Simulation summary

compound	space group	case	theory	remark	result
titanium silicide TiSi2	Cmcm, orthorhombic	Ta_i diffusion, a < c < b	RPBE on r2SCAN geometries	not checked against measurements	migration barrier within the (010) plane 1.91 eV; barrier to long-range 3D migration 3.04 eV; dissolution energy of Ta at the rate-limiting saddle point (reference: bulk tantalum) 6.24 eV; ΔE (true interstitial − most stable form, on a host atom's site) 0.64 eV; interstitial migration energy E_m along a path that never takes a substitutional site 1.30 eV
clean CoSi2(111) with the surface stacking sequence Si/Co/Si	-	Cl atom (bonded to Si and Co of the surface) of reacted MoOCl4 (split into Cl2MoO (on Co and Si), Cl (on Si) and Cl (on Co and Si)), areal coverage of 0.91 per square nanometer	r2SCAN ΔSCF on r2SCAN+rVV10 geometries	its lab check passed, but had no case like this; other products may be lower	Cl 2p3/2 BE (vs. E_F, one-point calibration to experiment) 198.85 eV
V_O + S near the interface of a-Al2O3 on a-InGaZnO4	-	0.7 Å deep in a-InGaZnO4, measured from interface 2	HSE06	one site in one model; the glass itself may hold the carrier; the passivant doesn't stay bonded at the defect; includes a wider rearrangement of the stack; an unsure charge correction; its depth differs with its charge; this method missed its lab check	+6/0 trap level above the valence band edge of amorphous InGaZnO4 2.31 eV
quartz-type GeO2	-	yttrium–phosphorus defect pair (Y_Ge–P_Ge), charge 0, C1 symmetry, local vibrational mode: the 3rd highest of 9, mainly a stretch of O-P	HSE06 at r2SCAN's lattice	its lab check passed, but had no case like this; may lie within the host's longitudinal optical band	harmonic wavenumber ν̃ 1065 1/cm
a-In-Ga-O (cation ratio In:Ga = 1:2)	-	Ga atom (bonded to 5 O; 3.31 Å from the defect) at an O vacancy (charge +2; the missing O was bonded to 3 Ga; nearest metals Ga at 2.2 Å, Ga at 2.6 Å, Ga at 2.6 Å, Ga at 3.1 Å and Ga at 3.2 Å)	r2SCAN	such values missed their lab check; a learned potential made the glass; includes a lasting rearrangement of the glass	⁷¹Ga quadrupole coupling constant (C_Q) 13.6 MHz; quadrupolar asymmetry parameter η_Q 0.53
amorphous In-Ga-Zn oxide (In:Ga:Zn = 4:1:1)	-	O atom (neighbours Zn at 1.93 Å (which has 4 O), In at 2.11 Å (6 O), In at 2.15 Å (5 O), In at 2.53 Å (4 O); 3.1 Å from the defect) at an O vacancy (charge 0; the missing O was bonded to 4 In; nearest metals In at 1.8 Å, In at 2.1 Å, In at 2.2 Å, In at 2.8 Å and In at 3.5 Å)	HSE06 ΔSCF on r2SCAN geometries	not checked against measurements; a learned potential made the glass; includes a lasting rearrangement of the glass	O 1s chemical shift in binding energy, referenced to the average of all O sites in the defect-free film -0.08 eV
a-In-Zn-O (cation ratio In:Zn = 1:1)	-	In atom (bonded to 6 O; 3.83 Å from the defect) at interstitial H (charge -1; as H on metal; nearest metals Zn at 1.6 Å, Zn at 1.6 Å, In at 2.9 Å, In at 2.9 Å and In at 3.2 Å)	r2SCAN	such values missed their lab check, which had only other elements; a learned potential made the glass; usually not the lowest form at this charge; includes a lasting rearrangement of the glass	nuclear quadrupole interaction constant C_Q(¹¹⁵In) 296 MHz; quadrupolar asymmetry parameter η_Q 0.36
hafnium zirconium oxide HfZrO4	Pc, monoclinic	oxygen-site carbon (C_O), O site, 1 Hf + 2 Zr neighbours at a mean 2.11 Å, net moment 1 μB at charge +1 and 0 μB at charge 0, metastable form at charge +1	r2SCAN	one charge is never the lowest (negative U); such energies were too low in their lab check	vertical PL energy, conduction band electron captured by the defect at q = +1 1.22 eV; vertical excitation energy from the defect level to the CBM, initial charge state 0 3.27 eV
perovskite BaTiO3 with 1 In for Ti and 1 Nb for Ti in 8 formula units	-	lowest arrangement found, stress-free, space group Cm, pseudocubic axes a ≤ b ≤ c	r2SCAN+rVV10	not checked against measurements	unit-cell edge length a 4.029 Å; unit cell parameter b 4.029 Å; lattice parameter c 4.083 Å; cell volume per formula unit 66.27 Å3; average cation–anion–cation bond angle between linked octahedra 173.0 °; largest absolute difference between a cell angle and 90° 0.2 °
Ga_As defect near the interface between Al2O3 and As-terminated GaAs(001)	-	1.5 Å into the GaAs from interface 2, the lower As-terminated (001) face of GaAs against Al2O3, at a site bonded to 1 Al + 1 As + 2 Ga	r2SCAN	one site in one model; a metastable level in HSE06; includes a wider rearrangement of the stack; not converged with the cell's size; the same calculation in HSE06 missed its lab check	trap energy E_T − E_V for the +2/+1 transition, with respect to the GaAs valence band 0.00 eV; trap energy E_T − E_V for the +1/0 transition, with respect to the GaAs valence band 0.15 eV
Si(100)-(2×1), with one H on each dimer atom	-	etch step (*Si)2(*SiH)SiH + OH(g) → (*Si)2(*SiH)Si• + H2O(g) (OH• taking H), 1.18 nm² cell	HSE06-D3(BJ)//r2SCAN+rVV10	its k-points omit Γ, so the gap may be too wide	calculated electronic band gap of the thin slab prior to the step, with surface states included 2.12 eV; position of the slab's highest filled level prior to reaction, with the vacuum level set to zero -5.50 eV; LUMO level of the slab before the etch step (E_vac = 0) -3.38 eV; calculated E_g (thin slab with surface states, after the step, any gaseous product desorbed) 1.47 eV; highest occupied eigenvalue of the reacted slab, referenced to the vacuum level, with no gas-phase products present -5.30 eV; vacuum-aligned lowest unoccupied level of the product slab, free of gaseous products -3.83 eV
α-cristobalite SiO2(101) slab with 4.9 single Si–OH groups per square nanometer of surface	-	reaction O-H* + GeCl4 + MeNH2 → O-GeCl3* + MeNH2·HCl (first ligand exchange), cell area 1.63 nm²	r2SCAN+rVV10	-	zero-point correction to the barrier height measured from the adsorbed reactants 0.02 eV; ZPE contribution to the barrier height measured from the separated reactants 0.12 eV; zero-point correction to the co-adsorption energy of both molecules before reaction 0.10 eV; reaction zero-point energy change ΔZPE (infinitely separated reactants to infinitely separated products) -0.03 eV